First-principles data

Formula & Functional & Remark & Result \\
\hline
monolayer WSi2N4 stacked on monolayer SnSb2Te4 & r2SCAN+rVV10 & - & areal binding energy 16.45 meV/Å²; interlayer separation 3.542 Å; interface dipole energy -0.154 eV \\
Cu2HgSiTe4(110)/Pb2O3(10-1) heterojunction & r2SCAN+rVV10 with HSE06 band edges & - & valence band offset ΔEv (positive if lower in Pb2O3) 1.21 eV; conduction band offset ΔEc (positive if lower in Pb2O3) -0.08 eV \\
Ca2In on 3C-SiC(110) & r2SCAN & - & interfacial energy per unit area (γ_int) 1.80 J m-2 \\
WSi2 on Si(001), with segregated Sc & r2SCAN with HSE06 band edges & this method failed its lab check & electron barrier height 0.46 eV; hole barrier height 0.66 eV \\
BaAg5(0001) on top of Ir(111) & r2SCAN+rVV10 & - & work of separation (WoS) 2.81 J m-2; d_min (film–substrate) 2.64 Å; Φ(BaAg5) − Φ(Ir) -3.39 eV \\
triclinic HfZrO4(001) on top of Cu(100) & r2SCAN+rVV10 & this method missed its lab check & cross-plane DC dielectric constant of the film 15.3 \\
GaS(0001)/SrZn2As2(0001) heterojunction & r2SCAN+rVV10 with HSE06 band edges & - & valence band offset ΔEv (positive if lower in SrZn2As2) -1.73 eV; conduction band offset ΔEc (positive if lower in SrZn2As2) -0.54 eV \\
Ru5Si3(100) on top of tetragonal ZrO2(001) & r2SCAN+rVV10 & this method failed a lab check: work of separation & work of separation (WoS) 1.64 J m-2 \\
InP/In0.8125Ga0.1875As0.5625P0.4375 on InP(001) & HSE06+SOC & - & conduction band offset ΔEc (positive if lower in InP) -0.207 eV; valence band offset ΔEv (positive if lower in In0.8125Ga0.1875As0.5625P0.4375) -0.297 eV; theoretical Eg(InP) 1.384 eV; theoretical Eg(In0.8125Ga0.1875As0.5625P0.4375) 0.880 eV \\
Nb on ZnS(110) & r2SCAN with HSE06 band edges & this method failed a lab check: a barrier's change between two contacts on one III–V crystal; this method failed a lab check: a barrier's change between two nitrides or other such compounds on Si or Ge & electron barrier height 1.11 eV; hole barrier height 2.25 eV \\
Pnma ThS2(001) on R-3m Bi2Se3(0001) & r2SCAN+rVV10 & - & work of separation (WoS) 0.44 J m-2; d_min (film–substrate) 3.27 Å; interface dipole potential 0.39 eV \\
LaBi(100) on top of ScN(100) & r2SCAN+rVV10 & this method failed a lab check: work of separation & work of separation (WoS) 0.89 J m-2 \\
YH2 contact to GaN(10-10) & r2SCAN with HSE06 band edges & this method failed its lab check & electron barrier height 0.37 eV; hole barrier height 2.78 eV \\
Ta3B4 contact to diamond(001) & r2SCAN & - & interfacial energy per unit area (γ_int) 4.34 J m-2 \\
MgZn deposited on HfO2 & r2SCAN & a learned potential made the glass; this method failed a lab check: effective work function on HfO₂ & WF_eff 3.261 eV \\
ScRh3 contact to GaAs(001) & r2SCAN & - & interfacial energy per unit area (γ_int) -0.08 J m-2 \\